Relaxed structures from a DFT study of an ordered monolayer of the carboxylic acid C13H26O2 (R-COOH → RCOO* + H*, R = dodecyl, H* on a surface anion) on bare AlN(10-10)

They can include metastable forms, forms that only their symmetry keeps from distorting, and reference structures, such as a clean host or a free molecule. Many lattices were held, and may come from another functional. Learned potentials proposed many of the starting structures, and made any amorphous part.

A slab (40 Al, 26 C, 52 H, 40 N and 4 O atoms), relaxed in rev-vdW-DF2 with the first 40 atoms held:
162
Lattice="-13.2937 -1.4621 0 -0.3952 -5.8486 0 0 0 48" pbc="T T F"
N -5.389 -6.379 1
N -13.207 -4.917 1
N -2.651 -4.917 1
N -10.469 -3.455 1
N -7.731 -1.993 1
Al -12.383 -6.46 1.201
Al -9.645 -4.998 1.201
Al -6.907 -3.536 1.201
Al -4.17 -2.074 1.201
Al -1.432 -0.612 1.201
N -10.665 -6.383 1.84
Al -4.295 -5.133 1.763
N -7.927 -4.92 1.84
Al -12.113 -3.671 1.763
Al -1.557 -3.671 1.763
N -5.19 -3.458 1.84
Al -9.376 -2.209 1.763
N -13.008 -1.996 1.84
N -2.452 -1.996 1.84
Al -6.638 -0.747 1.763
N -4.031 -5.627 3.64
N -11.849 -4.165 3.64
N -1.293 -4.165 3.64
N -9.112 -2.703 3.64
N -6.374 -1.241 3.64
Al -10.961 -5.829 3.68
Al -0.405 -5.829 3.68
Al -8.223 -4.367 3.68
Al -5.485 -2.905 3.68
Al -2.747 -1.443 3.68
N -12.045 -7.092 4.535
Al -5.674 -5.846 4.512
N -9.308 -5.63 4.535
Al -2.936 -4.384 4.512
N -6.57 -4.168 4.535
Al -10.754 -2.921 4.512
Al -0.198 -2.921 4.512
N -3.832 -2.706 4.535
Al -8.017 -1.459 4.512
N -1.094 -1.244 4.535
Al -12.332 -6.565 6.34
N -5.398 -6.351 6.324
N -13.23 -4.893 6.334
N -2.654 -4.895 6.337
N -10.486 -3.445 6.324
Al -4.109 -2.18 6.344
N -7.74 -1.963 6.35
Al -9.581 -5.12 6.352
Al -6.844 -3.645 6.357
Al -1.375 -0.728 6.351
Al -7.033 -6.545 7.23
N -10.688 -6.379 7.228
Al -4.307 -5.1 7.217
N -7.944 -4.884 7.245
Al -12.14 -3.638 7.211
N -5.193 -3.418 7.241
Al -9.398 -2.204 7.217
N -13.021 -1.953 7.246
N -2.469 -1.986 7.241
Al -1.568 -3.652 7.26
Al -10.923 -5.823 9.031
N -4.028 -5.646 8.999
N -11.856 -4.179 8.996
Al -8.189 -4.398 9.128
N -1.286 -4.162 9.13
Al -5.516 -2.942 9.07
N -9.129 -2.731 9.07
Al -2.696 -1.447 9.056
N -6.335 -1.232 9.078
Al -0.055 -0.014 9.076
Al -8.066 -1.362 9.697
N -12.033 -7.112 9.883
N -9.314 -5.655 9.884
Al -5.686 -5.728 9.887
Al -2.964 -4.436 9.915
N -6.564 -4.152 9.917
Al -10.791 -2.946 9.87
Al -0.21 -2.812 9.905
N -3.809 -2.747 9.9
N -1.102 -1.24 9.918
H -12.188 -6.826 10.86
H -3.995 -2.454 10.869
O -5.09 -6.196 11.616
O -3.184 -4.96 11.696
O -12.832 -4.64 11.664
O -10.937 -3.384 11.66
H -9.394 -5.406 12.123
C -4.041 -5.764 12.214
C -11.798 -4.141 12.238
H -7.242 -1.047 12.607
H -2.063 -1.951 12.779
H -8.688 -1.956 13.096
C -9.306 -5.646 13.196
H -11.245 -6.608 13.326
C -8.071 -1.068 13.345
H -3.589 -2.583 13.437
C -2.787 -1.842 13.609
C -3.38 -0.414 13.602
H -8.772 -4.795 13.664
C -11.54 -4.48 13.677
C -10.701 -5.772 13.809
H -3.053 -5.58 14.067
H -10.991 -3.641 14.136
H -5.994 -2.69 14.07
H -4.715 -6.246 14.179
H -12.505 -4.603 14.183
H -1.151 -3.909 14.197
C -7.456 -1.236 14.736
H -7.17 -6.229 14.92
H -10.642 -6.017 14.885
H -7.397 -3.394 14.88
C -6.688 -2.543 14.923
C -2.076 -2.101 14.942
H -1.199 -1.428 14.995
C -1.614 -3.544 15.136
H -2.494 -4.186 15.308
H -12.988 -6.891 15.356
H -8.244 -1.167 15.512
H -4.634 -4.218 15.615
H -2.735 -1.809 15.782
H -13.1 -4.459 16.195
C -5.908 -2.594 16.236
H -5.134 -1.802 16.231
C -0.633 -3.726 16.297
H -10.859 -2.545 16.305
C -13.34 -6.6 16.367
C -5.25 -3.948 16.494
H -0.843 -5.858 16.627
H -6.034 -4.727 16.562
H -11.403 -5.993 17.107
H -3.137 -5.634 17.098
H -6.586 -2.347 17.076
H -9.018 -4.105 17.245
H -1.132 -3.477 17.253
C -11.158 -2.29 17.342
C -12.18 -6.743 17.352
H -11.922 -3.037 17.632
H -3.589 -3.217 17.671
C -4.379 -3.989 17.75
C -3.732 -5.354 17.989
H -9.168 -1.701 17.952
H -4.523 -6.124 18.081
H -7.279 -5.722 18.239
C -9.343 -3.835 18.271
C -9.943 -2.428 18.26
H -12.526 -6.5 18.376
H -10.13 -4.565 18.543
H -4.988 -3.711 18.632
H -1.166 -1.201 18.565
H -7.374 -3.266 18.958
H -2.049 -4.629 19.139
C -2.834 -5.404 19.226
C -8.164 -3.989 19.233
C -7.586 -5.405 19.25
H -10.233 -2.148 19.292
C -1.788 -0.925 19.432
H -8.333 -6.132 19.611
H -2.552 -1.711 19.556
H -6.704 -5.478 19.906
H -3.429 -5.136 20.118
H -8.49 -3.71 20.252
H -1.143 -0.939 20.325

A slab (40 Al, 26 C, 52 H, 40 N and 4 O atoms), relaxed in rev-vdW-DF2 with the first 40 atoms held:
162
Lattice="-1.9475 10.235 0 -7.8182 1.4622 0 0 0 48" pbc="T T F"
N -2.256 0.931 1
N -7.336 3.856 1
N -4.598 5.318 1
N -1.861 6.78 1
N -6.941 9.704 1
Al -6.512 2.313 1.201
Al -3.774 3.775 1.201
Al -1.037 5.237 1.201
Al -6.117 8.161 1.201
Al -3.379 9.623 1.201
Al -1.162 2.178 1.763
N -4.794 2.39 1.84
N -2.057 3.852 1.84
Al -6.243 5.102 1.763
Al -3.505 6.564 1.763
N -7.137 6.777 1.84
N -4.399 8.239 1.84
Al -8.585 9.489 1.763
Al -5.847 10.951 1.763
N -9.48 11.163 1.84
N -0.898 1.683 3.64
N -5.979 4.608 3.64
N -3.241 6.07 3.64
N -8.321 8.994 3.64
N -5.583 10.456 3.64
Al -0.01 0.019 3.68
Al -5.09 2.944 3.68
Al -2.352 4.406 3.68
Al -7.433 7.33 3.68
Al -4.695 8.792 3.68
Al -2.541 1.465 4.512
N -6.175 1.681 4.535
N -3.437 3.143 4.535
Al -7.621 4.389 4.512
Al -4.884 5.851 4.512
N -8.517 6.067 4.535
Al -2.146 7.314 4.512
N -5.78 7.529 4.535
N -3.042 8.991 4.535
Al -7.226 10.238 4.512
N -2.272 0.959 6.35
Al -6.452 2.197 6.349
N -7.347 3.874 6.325
Al -0.982 5.135 6.342
N -4.598 5.347 6.335
N -1.886 6.802 6.333
Al -3.326 9.512 6.348
N -6.953 9.718 6.327
Al -3.711 3.663 6.35
Al -6.052 8.042 6.352
Al -1.162 2.215 7.22
N -4.804 2.411 7.22
Al -6.249 5.126 7.216
N -7.159 6.793 7.225
Al -8.604 9.513 7.213
Al -5.881 10.969 7.226
N -9.51 11.186 7.238
N -2.06 3.89 7.254
Al -3.52 6.59 7.262
N -4.405 8.272 7.259
N -5.97 4.6 8.995
Al -7.371 7.332 9.042
N -8.319 8.98 8.997
Al -7.761 1.481 9.062
N -0.877 1.674 9.079
Al -5.088 2.914 9.072
Al -2.392 4.382 9.079
N -3.236 6.076 9.123
Al -4.739 8.73 9.092
N -5.592 10.42 9.086
Al -2.62 1.591 9.661
N -6.165 1.678 9.88
N -3.443 3.134 9.891
Al -7.567 4.389 9.904
Al -4.961 5.899 9.912
N -8.503 6.032 9.897
Al -2.106 7.335 9.899
N -5.787 7.505 9.908
N -3.03 8.976 9.929
Al -7.307 10.297 9.895
H -8.646 6.315 10.877
H -3.161 9.264 10.91
O -4.997 5.139 11.63
O -1.501 7.012 11.632
O -7.367 9.626 11.65
O -7.031 4.16 11.661
C -5.79 4.224 12.031
H -5.366 2.254 12.116
C -8.162 8.762 12.138
H -3.242 3.747 12.57
H -5.788 7.562 12.574
H -3.021 1.329 12.682
C -5.265 3.09 12.848
C -3.831 3.224 13.342
H -8.206 7.003 13.307
C -7.74 8.004 13.366
C -6.223 7.898 13.532
H -0.707 0.353 13.623
C -3.179 1.874 13.638
H -5.983 2.854 13.65
H -5.802 8.901 13.728
H -1.202 2.738 13.84
H -3.91 6.332 13.903
H -3.861 1.234 14.231
H -8.211 8.493 14.242
H -3.804 3.847 14.252
C -1.855 2.026 14.384
H -6.302 5.948 14.47
C -1.096 0.717 14.597
C -5.844 6.941 14.661
H -8.482 11.004 14.715
C -4.334 6.767 14.828
H -3.859 7.762 14.94
H -3.741 10.173 14.962
H -2.082 5.199 15.245
H -7.126 3.184 15.293
H -2.062 2.489 15.369
C -7.759 2.324 15.589
H -6.283 7.293 15.615
C -8.841 11.306 15.72
H -6.461 9.882 15.817
H -4.498 4.922 15.948
C -3.973 5.895 16.031
H -9.467 10.468 16.085
C -2.473 5.646 16.18
H -5.057 2.078 16.266
H -1.95 6.616 16.297
H -8.075 5.483 16.536
H -0.35 1.131 16.582
C -5.695 1.256 16.652
C -6.798 10.227 16.814
H -4.39 8.834 16.85
H -4.363 6.36 16.956
H -2.672 3.779 17.25
H -7.433 9.415 17.219
H -2.998 0.994 17.32
C -2.125 4.737 17.358
C -8.448 5.912 17.486
H -6.052 1.588 17.645
H -7.901 6.866 17.622
C -5.578 10.411 17.719
H -6.221 4.296 17.807
C -4.738 9.141 17.854
H -5.383 8.318 18.216
H -2.498 5.189 18.297
H -2.862 10.094 18.433
H -0.829 2.546 18.491
C -8.106 4.964 18.636
H -5.91 10.743 18.722
C -6.61 4.684 18.769
H -2.947 8.364 18.844
C -3.535 9.295 18.784
H -6.073 5.638 18.946
H -4.33 3.083 19.092
H -8.488 5.385 19.586
H -6.778 2.736 19.69
H -3.853 9.558 19.807
C -6.267 3.698 19.886
C -4.764 3.466 20.03
H -4.242 4.406 20.273
H -4.536 2.74 20.826
H -6.681 4.07 20.841

A slab (40 Al, 26 C, 52 H, 40 N and 4 O atoms), relaxed in rev-vdW-DF2 with the first 40 atoms held:
162
Lattice="-13.2937 -1.4621 0 -0.3952 -5.8486 0 0 0 48" pbc="T T F"
N -5.389 -6.379 1
N -13.207 -4.917 1
N -2.651 -4.917 1
N -10.469 -3.455 1
N -7.731 -1.993 1
Al -12.383 -6.46 1.201
Al -9.645 -4.998 1.201
Al -6.907 -3.536 1.201
Al -4.17 -2.074 1.201
Al -1.432 -0.612 1.201
N -10.665 -6.383 1.84
Al -4.295 -5.133 1.763
N -7.927 -4.92 1.84
Al -12.113 -3.671 1.763
Al -1.557 -3.671 1.763
N -5.19 -3.458 1.84
Al -9.376 -2.209 1.763
N -13.008 -1.996 1.84
N -2.452 -1.996 1.84
Al -6.638 -0.747 1.763
N -4.031 -5.627 3.64
N -11.849 -4.165 3.64
N -1.293 -4.165 3.64
N -9.112 -2.703 3.64
N -6.374 -1.241 3.64
Al -10.961 -5.829 3.68
Al -0.405 -5.829 3.68
Al -8.223 -4.367 3.68
Al -5.485 -2.905 3.68
Al -2.747 -1.443 3.68
N -12.045 -7.092 4.535
Al -5.674 -5.846 4.512
N -9.308 -5.63 4.535
Al -2.936 -4.384 4.512
N -6.57 -4.168 4.535
Al -10.754 -2.921 4.512
Al -0.198 -2.921 4.512
N -3.832 -2.706 4.535
Al -8.017 -1.459 4.512
N -1.094 -1.244 4.535
Al -12.331 -6.564 6.341
N -5.397 -6.351 6.324
N -13.231 -4.893 6.333
N -2.654 -4.895 6.337
N -10.486 -3.444 6.324
Al -4.108 -2.18 6.345
N -7.739 -1.963 6.348
Al -9.58 -5.119 6.352
Al -6.845 -3.646 6.358
Al -1.375 -0.728 6.351
Al -7.032 -6.545 7.229
N -10.686 -6.378 7.229
Al -4.307 -5.1 7.218
N -7.945 -4.885 7.248
Al -12.141 -3.638 7.209
N -5.193 -3.418 7.241
Al -9.397 -2.204 7.214
N -13.022 -1.953 7.245
N -2.469 -1.986 7.241
Al -1.568 -3.652 7.261
Al -10.92 -5.821 9.034
N -4.028 -5.647 9
N -11.855 -4.178 8.993
Al -8.191 -4.398 9.135
N -1.287 -4.162 9.132
Al -5.517 -2.942 9.07
N -9.128 -2.728 9.064
Al -2.695 -1.449 9.056
N -6.336 -1.232 9.077
Al -0.056 -0.014 9.075
Al -8.068 -1.357 9.693
N -12.034 -7.109 9.877
N -9.314 -5.653 9.902
Al -5.687 -5.729 9.89
Al -2.964 -4.437 9.917
N -6.564 -4.152 9.918
Al -10.792 -2.938 9.86
Al -0.207 -2.813 9.908
N -3.809 -2.747 9.901
N -1.101 -1.242 9.92
H -12.192 -6.836 10.857
H -3.997 -2.454 10.869
O -5.093 -6.201 11.617
O -10.923 -3.401 11.635
O -3.185 -4.967 11.696
O -12.803 -4.677 11.654
C -4.038 -5.778 12.211
C -11.72 -4.243 12.188
H -9.622 -5.675 12.397
H -1.971 -1.884 12.68
H -10.795 -6.846 13.022
C -10.248 -5.918 13.275
H -3.443 -2.625 13.347
H -7.431 -1.397 13.427
C -11.268 -4.778 13.511
C -2.679 -1.848 13.53
C -3.355 -0.457 13.584
H -0.932 -3.87 14.036
H -3.067 -5.6 14.075
H -12.123 -5.135 14.096
H -10.772 -3.955 14.055
H -8.64 -2.422 14.217
H -4.294 -0.515 14.16
C -8.036 -1.502 14.349
C -9.362 -6.147 14.496
H -8.757 -5.236 14.671
H -5.689 -3.035 14.659
C -1.923 -2.119 14.835
H -1.067 -1.419 14.885
C -1.409 -3.55 14.983
H -2.266 -4.228 15.136
H -12.685 -6.876 15.286
H -9.985 -6.28 15.402
H -6.997 -3.818 15.557
C -6.303 -2.954 15.579
C -7.113 -1.66 15.556
H -6.424 -0.793 15.6
H -2.57 -1.874 15.7
H -12.904 -4.447 16.044
H -4.126 -4.627 16.075
C -0.433 -3.719 16.15
C -13.131 -6.586 16.26
H -0.646 -5.855 16.445
H -10.529 -2.437 16.405
H -7.719 -1.608 16.483
C -5.409 -3.052 16.816
H -4.646 -2.251 16.78
H -5.484 -5.201 17.046
C -4.719 -4.403 16.982
H -0.943 -3.461 17.098
H -11.3 -5.932 17.206
C -12.071 -6.714 17.353
C -10.999 -2.236 17.389
H -8.784 -3.918 17.528
H -11.765 -3.022 17.526
H -2.212 -0.246 17.45
H -6.019 -2.846 17.717
H -3.037 -3.679 18.127
C -3.81 -4.468 18.208
H -12.529 -6.503 18.339
C -3.129 -5.825 18.388
H -9.186 -1.567 18.358
C -9.251 -3.724 18.515
C -9.944 -2.362 18.489
H -3.504 -0.758 18.543
H -7.069 -5.457 18.646
H -10.011 -4.518 18.651
H -0.489 -1.614 18.743
H -4.398 -4.226 19.115
H -1.378 -5.061 19.394
C -2.127 -5.861 19.543
H -7.428 -3.061 19.469
H -10.419 -2.173 19.471
C -7.515 -5.223 19.627
C -8.19 -3.851 19.609
C -1.025 -1.361 19.673
H -8.243 -6.018 19.856
H -1.747 -2.171 19.87
H -6.715 -5.275 20.382
H -2.649 -5.618 20.487
H -0.289 -1.362 20.493
H -8.655 -3.653 20.592
